First-principles data

[DFT (LDA)] VRuSi (space group F-43m): elastic modulus C44 = 34.51 GPa
[MACE-MPA-0 (machine-learned potential)] YSc2AlN4 (space group R-3m): elastic modulus C44 = 123.4 GPa, VRH Poisson's ratio = 0.236, longitudinal acoustic velocity (polycrystalline average) = 8.605 km s⁻¹, transverse elastic wave velocity in the polycrystal = 5.055 km s⁻¹, θD from the mean sound velocity = 737.8 K
[DFT-PBE] La2PtPdBi2 (space group R3m) (remark: doubtful): elastic modulus C44 = 36.06 GPa, VRH Poisson's ratio = 0.305, longitudinal acoustic velocity (polycrystalline average) = 3.475 km s⁻¹, transverse elastic wave velocity in the polycrystal = 1.841 km s⁻¹, θD from the mean sound velocity = 200.5 K
[PET-OMat-S (machine-learned potential)] HfAu3 (space group R-3m): elastic modulus C44 = 38.79 GPa, VRH Poisson's ratio = 0.409, longitudinal acoustic velocity (polycrystalline average) = 3.216 km s⁻¹, transverse elastic wave velocity in the polycrystal = 1.260 km s⁻¹, θD from the mean sound velocity = 160.2 K
[SevenNet-0+D3(BJ) (machine-learned potential)] In2Ga2Se3Te (space group P3m1): elastic modulus C44 = 5.82 GPa
[SevenNet-l3i5+D3(BJ) (machine-learned potential)] LiAgSbNbO6 (space group R3): elastic modulus C44 = 79.40 GPa, VRH Poisson's ratio = 0.293, longitudinal acoustic velocity (polycrystalline average) = 6.362 km s⁻¹, transverse elastic wave velocity in the polycrystal = 3.440 km s⁻¹, θD from the mean sound velocity = 506.3 K
[SevenNet-0 (machine-learned potential)] BaSr2Hf3O9 (space group P4/mmm): elastic modulus C44 = 81.97 GPa, VRH Poisson's ratio = 0.257, longitudinal acoustic velocity (polycrystalline average) = 6.210 km s⁻¹, transverse elastic wave velocity in the polycrystal = 3.554 km s⁻¹, θD from the mean sound velocity = 483.1 K
[MACE-MPA-0 (machine-learned potential)] InAl3O6 (space group R3): elastic modulus C44 = 98.89 GPa
[MACE-MPA-0 (machine-learned potential)] MgSiO3 (space group R3c): elastic modulus C44 = 120.2 GPa, VRH Poisson's ratio = 0.243, longitudinal acoustic velocity (polycrystalline average) = 10.12 km s⁻¹, transverse elastic wave velocity in the polycrystal = 5.892 km s⁻¹, θD from the mean sound velocity = 947.9 K [experiment: MgSiO3 (enstatite, Pbca): Poisson's ratio 0.22, Debye temperature 719 K; MgSiO3 (perovskite, Pnma): longitudinal speed of sound 11.04 km/s (298 K, Brillouin scattering), transverse speed of sound 6.58 km/s (298 K)]
[DFT (LDA)] LiAlPtSn (space group F-43m), in the LiMgPtSn lattice: elastic modulus C44 = 24.85 GPa, VRH Poisson's ratio = 0.417, longitudinal acoustic velocity (polycrystalline average) = 3.705 km s⁻¹, transverse elastic wave velocity in the polycrystal = 1.399 km s⁻¹, θD from the mean sound velocity = 186.5 K
[PET-OMat-S (machine-learned potential)] K3VBi2O9 (space group P4/mmm): elastic modulus C44 = 55.06 GPa, VRH Poisson's ratio = 0.145, longitudinal acoustic velocity (polycrystalline average) = 5.419 km s⁻¹, transverse elastic wave velocity in the polycrystal = 3.492 km s⁻¹, θD from the mean sound velocity = 467.8 K
[SCAN] GaB3P4 (space group P-43m): elastic modulus C44 = 141.0 GPa, VRH Poisson's ratio = 0.140, Vickers hardness predicted by an empirical model = 18.14 GPa, longitudinal acoustic velocity (polycrystalline average) = 9.110 km s⁻¹, transverse elastic wave velocity in the polycrystal = 5.893 km s⁻¹, θD from the mean sound velocity = 807.2 K
[PET-OMAD-S (machine-learned potential)] Au2In3Sb (space group R3m): elastic modulus C44 = 7.94 GPa
[DFT-PBE] MgZn2SSe2 (space group P-3m1): elastic modulus C44 = 35.00 GPa, VRH Poisson's ratio = 0.282, longitudinal acoustic velocity (polycrystalline average) = 4.874 km s⁻¹, transverse elastic wave velocity in the polycrystal = 2.686 km s⁻¹, θD from the mean sound velocity = 334.3 K
[PET-OMat-S (machine-learned potential)] GdAgPb (space group P6_3/mmc): elastic modulus C44 = 33.29 GPa, VRH Poisson's ratio = 0.279, longitudinal acoustic velocity (polycrystalline average) = 3.049 km s⁻¹, transverse elastic wave velocity in the polycrystal = 1.687 km s⁻¹, θD from the mean sound velocity = 190.1 K
[EAM (force field)] Ni3Ag4 (space group I4/mmm): elastic modulus C44 = 59.54 GPa, VRH Poisson's ratio = 0.350, longitudinal acoustic velocity (polycrystalline average) = 4.086 km s⁻¹, transverse elastic wave velocity in the polycrystal = 1.964 km s⁻¹, θD from the mean sound velocity = 267.2 K
[PET-MAD-S 1.6 (machine-learned potential)] AlB4N5 (space group R3m): elastic modulus C44 = 179.1 GPa, VRH Poisson's ratio = 0.193, Vickers hardness predicted by an empirical model = 36.36 GPa, longitudinal acoustic velocity (polycrystalline average) = 13.55 km s⁻¹, transverse elastic wave velocity in the polycrystal = 8.359 km s⁻¹, θD from the mean sound velocity = 1452 K
[DFT (LDA)] SnPbSi6 (space group R3m), on the lattice of SnGeSi6: elastic modulus C44 = 41.49 GPa, VRH Poisson's ratio = 0.300, longitudinal acoustic velocity (polycrystalline average) = 5.849 km s⁻¹, transverse elastic wave velocity in the polycrystal = 3.128 km s⁻¹, θD from the mean sound velocity = 375.6 K
[SevenNet-l3i5 (machine-learned potential)] Hf3Zr3AlPb (space group R-3): elastic modulus C44 = 38.95 GPa, VRH Poisson's ratio = 0.392, longitudinal acoustic velocity (polycrystalline average) = 3.620 km s⁻¹, transverse elastic wave velocity in the polycrystal = 1.524 km s⁻¹, θD from the mean sound velocity = 184.4 K
[PET-OMat-S (machine-learned potential)] TaN (space group P6_3/mmc): elastic modulus C44 = 210.4 GPa
[DFT-PBEsol] ScBi (space group Fm-3m): elastic modulus C44 = 20.34 GPa
[DFT (r2SCAN)] Al4AsSb3 (space group P-43m): elastic modulus C44 = 44.48 GPa
[rev-vdW-DF2] rock-salt CdTe (space group Fm-3m): elastic modulus C44 = 15.18 GPa, VRH Poisson's ratio = 0.312, longitudinal acoustic velocity (polycrystalline average) = 3.323 km s⁻¹, transverse elastic wave velocity in the polycrystal = 1.736 km s⁻¹, θD from the mean sound velocity = 188.4 K [experiment: CdTe (F-43m): longitudinal speed of sound 3.08 km/s; CdTe (cubic, F-43m): Debye temperature 160 K; CdTe (zincblende, F-43m): Poisson's ratio 0.41, transverse speed of sound 1.7 km/s (300 K)]
[PET-OMat-S (machine-learned potential)] PbHgSeTe (space group P3m1): elastic modulus C44 = 1.55 GPa, VRH Poisson's ratio = 0.451, longitudinal acoustic velocity (polycrystalline average) = 2.288 km s⁻¹, transverse elastic wave velocity in the polycrystal = 0.682 km s⁻¹, θD from the mean sound velocity = 68.07 K
[PET-OMat-S (machine-learned potential)] Bi2FeAlO6 (space group R3) (remark: not the ground state): elastic modulus C44 = 47.71 GPa
[PET-OMat-S (machine-learned potential)] LiGaTe2 (space group R3m): elastic modulus C44 = 8.31 GPa, VRH Poisson's ratio = 0.310, longitudinal acoustic velocity (polycrystalline average) = 2.915 km s⁻¹, transverse elastic wave velocity in the polycrystal = 1.530 km s⁻¹, θD from the mean sound velocity = 162.5 K
[PET-OMat-S (machine-learned potential)] ZrHfN2 (space group P4/mmm): elastic modulus C44 = 102.0 GPa, VRH Poisson's ratio = 0.274, longitudinal acoustic velocity (polycrystalline average) = 6.374 km s⁻¹, transverse elastic wave velocity in the polycrystal = 3.559 km s⁻¹, θD from the mean sound velocity = 516.8 K
[DFT-PBEsol] HfS2 (space group Fd-3m): elastic modulus C44 = 39.64 GPa, VRH Poisson's ratio = 0.222, longitudinal acoustic velocity (polycrystalline average) = 3.800 km s⁻¹, transverse elastic wave velocity in the polycrystal = 2.272 km s⁻¹, θD from the mean sound velocity = 267.0 K
[DFT-PBE] L12 ScGa3: elastic modulus C44 = 33.73 GPa, VRH Poisson's ratio = 0.289, longitudinal acoustic velocity (polycrystalline average) = 4.478 km s⁻¹, transverse elastic wave velocity in the polycrystal = 2.440 km s⁻¹, θD from the mean sound velocity = 312.2 K
[MACE-MPA-0 (machine-learned potential)] ScInN2 (space group P4/mmm): elastic modulus C44 = 119.7 GPa, VRH Poisson's ratio = 0.237, longitudinal acoustic velocity (polycrystalline average) = 7.252 km s⁻¹, transverse elastic wave velocity in the polycrystal = 4.258 km s⁻¹, θD from the mean sound velocity = 609.6 K
[SevenNet-0 (machine-learned potential)] Fe6GaSn (space group P4/mmm): elastic modulus C44 = 84.00 GPa
[DFT (LDA)] InTe (space group P6_3/mmc): elastic modulus C44 = 8.39 GPa, VRH Poisson's ratio = 0.269